Simulation summary

GGA-PBEsol predicts that Zr substituting for Mg (Zr_Mg) in rocksalt MgO (charge +1, 1 unpaired electron) has a Zr–O distance to the 2 nearest O neighbors of 2.10 angstrom and an interatomic distance r(Zr–O) to the 3rd through 6th closest O atoms of 2.18 angstrom.